Simulation summary

Task: estimate the RPBE result for Sb_Cu in theta-copper dialuminide (remark: not checked against measurements).
Answer: relaxation volume 22.2 Å³, slope of the defect formation energy versus biaxial strain in the (001) plane (tensile positive) -96 meV/% and ∂E_form/∂ε for [100] uniaxial loading with free lateral relaxation, tensile strain positive -31 meV/%

Q: What does HSE06+rVV10 on r2SCAN+rVV10 geometries give for free-standing pristine h-BN monolayer with one Pt adatom (remark: the same calculation in r2SCAN+rVV10 missed its lab check)?
A: The depth of the deepest binding site below the free-atom energy (positive if bound) is 1.55 eV and the transition-state energy relative to the isolated atom, for passage through the sheet is 4.56 eV.